Simulation summary

PBE gives a two-dimensional crystal of 3R-tungsten disulfide (number of layers: 4) (remark: doubtful) an electron affinity (EA) of 3.9 eV.